Task: estimate the HISS result for Fe4Co7Pt3 [#99].
Answer: density of states within about 0.4 eV of the Fermi energy 0.266 states/eV per atom, degree of spin polarisation around E_F -27.24 % and largest local magnetic moment (spin contribution) 3.435 Bohr magnetons

Q: What does HSE06+D3(BJ) give for the neutral iodine self-interstitial (I_{i}) in CdSn2I6 [#12] (27-atom supercell, referenced to the pure elements) (remark: doubtful: it includes the strain energy of another functional's geometry)?
A: The formation energy is 0.7 eV.

Task: estimate the r2SCAN meta-GGA result for a sulfur-on-selenium substitution (SSe) (site 2 of 3) in Pb6Se5Te [#47] (1 out of 20).
Answer: substitution energy 0.1 eV

Task: estimate the DFT (PBEsol) result for La5InSe4 (100) [#87] (9.7 Å slab).
Answer: surface formation energy 0.8 J/m²

Task: estimate the PET-MAD-S 1.6 (machine-learned potential) result for Ge4C [#166].
Answer: lowest zone-centre optic mode frequency (negative when imaginary) 44.68 cm^-1

Q: What does vdW-DF2 give for CaMgCu (100) [#57] (17.1 Å slab)?
A: The electron work function is 1.9 eV.

Task: estimate the HSE06 hybrid DFT result for RuNi5 (010) [#59] (15.0 Å slab) (remark: doubtful: it includes the strain energy of another functional's geometry).
Answer: surface formation energy 1.8 J/m²

Task: estimate the HSE06 hybrid DFT result for Te substituting for S (site 2 of 3) in Sr2SiS4 [P21/m] (1 in 16).
Answer: substitution energy 1.2 eV

Q: What does EAM (force field) give for Co2Ni3Pt5Cu6 [#1]?
A: The K_0 is 169 GPa.

Task: estimate the HSE06 hybrid DFT result for a lead-on-bismuth substitution (PbBi) in Bi2SSe2 [#12] (1 out of 14).
Answer: computed widest gap in the density of states around E_F 0.905 eV and computed E_gap (HOMO-LUMO) 0.000 eV

Q: What does r²SCAN+rVV10 give for NbWMo14 [#123]?
A: The density of states within about 0.4 eV of the Fermi energy is 0.545 states/eV per atom.

Task: estimate the DFT (PBEsol) result for the (11-20) surface of LaFeO3 [R-3c] (8.2 Å film).
Answer: surface formation energy 0.9 J/m²

Q: What does MS0 give for Ta2RuPt (100) [#139] (8.1 Å slab)?
A: The density of states within about 0.2 eV of the Fermi energy is 0.970 states/eV per atom.

Q: What does r2SCAN meta-GGA give for Nb substituting for Zr in Hf2ZrIrAu2Al3 [Amm2] (1 in 4)?
A: The a-axis lattice constant is 4.108 angstrom, the unit-cell edge length b is 11.65 angstrom, the length of lattice vector c is 6.684 angstrom, the doped-site bond distance d_avg, averaged over the 11 nearest neighbours is 2.991 angstrom and the volume change per atom is -0.638 %.

Q: What does HISS give for Y2Al3Si2 (100) [#12] (9.9 Å slab)?
A: The density of states within about 0.2 eV of the Fermi energy is 0.446 states/eV per atom.

Q: What does r2SCAN meta-GGA give for Nb2FePtSn2 [#122]?
A: The volume is 19 Å³/atom.

Q: What does r2SCAN meta-GGA give for ZrPd6Sb [#123]?
A: The a-axis lattice constant is 5.681 angstrom, the length of lattice vector c is 3.997 angstrom, the crystallographic density D_x is 10.96 g/cm3, the average distance from each atom to its closest neighbor is 2.809 angstrom and the avg. distance from Zr to its 12 NNs is 2.819 angstrom.

Task: estimate the HSE12s result for a lead-on-niobium substitution (PbNb) in Z phase (NbCrN) (1 out of 8).
Answer: density of states within about 0.4 eV of the Fermi energy 0.292 states/eV per atom

Task: estimate the PET-OMat-S (machine-learned potential) result for Pb substituting for Nb in NbO [Pm-3m] (1 in 12).
Answer: substitution energy 3.6 eV

Task: estimate the r²SCAN+SOC result for NbSn2 (100) [#139] (3.6 Å slab).
Answer: electron work function 4.4 eV

Task: estimate the HSE06 hybrid DFT result for Ba2SrBi2 [#164] (remark: doubtful: it includes the strain energy of another functional's geometry).
Answer: ΔH_mix relative to Sr3Bi2 (P-3m1) and Ba3Bi2 (P-3m1) 20.93 meV/atom

Task: estimate the HSE06+D3(BJ) result for a free-standing 2D crystal of AgBrCl [#8] (2-layer) (remark: doubtful).
Answer: electron work function 6.7 eV

Task: estimate the DFT (PBEsol) result for Sc6RuGe2 [P-62m].
Answer: K_0 90 GPa

Task: estimate the r²SCAN+SOC result for K2InCl3 [Immm].
Answer: volume 32 Å³/atom